Calculated properties

| Formula | Space group | Theory | Remark | Result | experiment |
|---|---|---|---|---|---|
| Mg4MnSe2Te3 | Imm2 | HSEsol | not the ground state | maximum atom-resolved spin moment 4.625 Bohr magnetons | - |
| HfAgNiAl | P6$_{3}$mc, No. 186 | DFT (PBEsol) | without LO-TO splitting | highest optical phonon frequency at Γ 323 cm^-1 | - |
| ZrSiO4 | I-4m2 | HSE06 hybrid DFT | - | computed energy gap 4.93 eV | ZrSiO4 (body-centred tetragonal, I41/amd): band gap 6.5 eV (approximate experimental value) |
| Cs3RbPd2Te4 | C2 | DFT (PBEsol) | - | harmonic average of the effective mass of holes over crystal directions 0.625 m_0; largest normal-mode wavenumber at the simulation cell's Brillouin-zone center 200.7 cm^-1; mixing enthalpy with respect to Immm Cs$_{2}$PdTe$_{2}$ and Immm Rb$_{2}$PdTe$_{2}$ 2.197 meV atom⁻¹ | - |